Computed values

At the DD-PBE0 on HSE06 geometries level, a N_Si-Au_Si pair in c-silicon (charge +1, spin 1/2, about C1 symmetry, nucleus: Si with 4 Si at 2.35 to 2.36 Å, 3.76 Å from the atom with the most spin) (remark: the isotropic part lacks core polarization) shows a ²⁹Si a_iso of -15.8 MHz and a silicon-29 dipolar hyperfine coupling constant (A∥ − A_iso)/2 of -4.64 MHz.

At the PBEsol on HSE06 geometries level, N on C's site next to interstitial O in 4H-SiC in P63mc (4H polytype, charge 0, spin 1/2, on the quasi-cubic site of C, about Cs symmetry, nucleus: Si with 1 N at 1.81 Å and 3 C at 1.87 Å, 2.73 Å from the atom with the most spin) (remark: this charge is never the stable one; rough, as it's sensitive to the k-mesh; the isotropic part lacks core polarization) shows a ²⁹Si a_iso of -13.2 MHz and a silicon-29 dipolar hyperfine coupling constant (A∥ − A_iso)/2 of -3.01 MHz.

According to PBEsol on HSE06 geometries, B on Si's site in alpha-quartz SiO2 in P3221 (charge 0, spin 1/2, about C1 symmetry, nucleus: Si with 4 O at 1.61 Å, 4.14 Å from the atom with the most spin) (remark: the isotropic part lacks core polarization) has a ²⁹Si a_iso of -0.82 MHz and a silicon-29 dipolar hyperfine coupling constant (A∥ − A_iso)/2 of -0.36 MHz.

According to r2SCAN on HSE06 geometries, the Zr_Si defect in beta-silicon nitride (charge -1, spin 1/2, about Cs symmetry, nucleus: Si with 4 N at 1.66 to 1.77 Å, 2.94 Å from the atom with the most spin) (remark: the isotropic part lacks core polarization) has a ²⁹Si a_iso of -24.3 MHz and a silicon-29 dipolar hyperfine coupling constant (A∥ − A_iso)/2 of -0.87 MHz.